Simulation summary

LDA gives oxygen-deficient Al-doped rutile TiO₂ (2 Ti-site Al and 1 O vacancy in 16 f.u.) (film orientation: (110), biaxial strain: +1%, space group: Cm, configuration: lowest in energy found, axes: ideal rutile with a ≤ b, conditions: single domain, 0 K, fixed strain) (remark: the same calculation in r2SCAN+rVV10 missed its lab check; the rutile cell can't hold a distortion that may lower it; for one orientation of the dopants; the cell is polar, so this may be a frozen ferroelectric's response; undoped rutile TiO2 comes out much too soft) a permittivity between fields of ±1 MV/cm (normal to the film) of 63.3, a polarization induced by 1 MV/cm (normal to the film, in the stiffer sense) of 5.49 μC/cm² and an energy density stored at 1 MV/cm (normal to the film, in the stiffer sense) of 2.70 J/cm³.
LDA predicts that anatase TiO2 with 2 Al for Ti and 1 O vacancy in 8 formula units (lowest arrangement found, (001) film at +2% biaxial strain, space group P-1, the ideal anatase cell's axes a ≤ b, single domain at 0 K and fixed strain) (remark: the same calculation in r2SCAN+rVV10 missed its lab check) has a permittivity between fields of ±1 MV/cm (normal to the film) of 19.9, a polarization induced by 1 MV/cm (normal to the film) of 1.67 μC/cm² and an energy density stored at 1 MV/cm (normal to the film) of 0.83 J/cm³.